First-principles data

Tl3KRb4Br8 (R-3m) | r2SCAN+rVV10 | electron band mass 0.53 m_e
Mg2K2TeO6 (C2/m) | r2SCAN meta-GGA | electron band mass 0.53 m_e